DFT results

Compound	Space group	Functional	Mean Bader atomic volume of barium [Å^3]	Mean Bader atomic volume of silver [Å^3]	Mean Bader atomic volume of aluminum [Å^3]
tetragonal Al4Ag8Ba	I4/mmm	r2SCAN	23.9	20.8	13.4